First-principles data

SevenNet-l3i5 (machine-learned potential) gives Ta2SeS3 in P3m1 (remark: doubtful: it includes the strain energy of another functional's geometry) an energy of mixing from TaSe2 and TaS2 in the P-3m1 structure of 1.168 meV/atom.